compound  symmetry  system  experimental value  functional  remark  result
Mg<sub>2</sub>AsN<sub>3</sub>  #36  -  -  AM05  -  hole effective mass (harmonic mean over directions) 1.259 m₀
In<sub>3</sub>AlP<sub>2</sub>Sb<sub>2</sub>  #115  -  -  DFT (r2SCAN)  -  hole effective mass (harmonic mean over directions) 0.124 m₀
AgAlGeS4  I-4  -  -  DFT (r2SCAN)  -  hole effective mass (harmonic mean over directions) 1.273 m₀; Hill shear modulus 18.74 GPa; VRH Young's modulus 48.85 GPa; elastic stiffness c11 60.57 GPa; elastic stiffness c12 22.43 GPa
VS<sub>2</sub>H  #160  +2% uniaxial strain along [1-100]  -  r²SCAN-L  -  hole effective mass (harmonic mean over directions) 1.587 m₀
PZT 50/50  #123  -  -  WC  -  hole effective mass (harmonic mean over directions) 0.427 m₀
CdPb<sub>2</sub>SnS<sub>4</sub>  #12  -  -  DFT-PBEsol  -  hole effective mass (harmonic mean over directions) 0.290 m₀; Hill shear modulus 26.38 GPa; VRH Young's modulus 69.59 GPa; Hill-averaged Poisson ratio 0.319; isotropic aggregate V<sub>P</sub> 3.822 km s⁻¹
CeNF  #166  -  -  DFT-PBEsol  -  hole effective mass (harmonic mean over directions) 1.476 m₀
ordered GaSe<sub>0.5</sub>S<sub>0.5</sub>  #11  -  -  DFT (r2SCAN)  -  hole effective mass (harmonic mean over directions) 0.396 m₀
HgMgTe2  P3m1  -  -  DFT-PBEsol  doubtful: the gap is so narrow that the bands may be inverted  hole effective mass (harmonic mean over directions) 0.113 m₀
Rb<sub>3</sub>MnCl<sub>5</sub>  #140  -  -  DFT-PBEsol  doubtful  hole effective mass (harmonic mean over directions) 4.550 m₀
Y<sub>2</sub>SeO<sub>6</sub>  #121  on the lattice of Y2SO6  -  hybrid DFT (HSE06)  doubtful: two programs disagree under PBEsol  hole effective mass (harmonic mean over directions) 1.682 m₀
moissanite-6H (silicon carbide)  -  -  hole mass 1 m_e (6H)  hybrid DFT (HSE06)  doubtful: the result may have an error that comes from the set-up or the analysis  hole effective mass (harmonic mean over directions) 0.586 m₀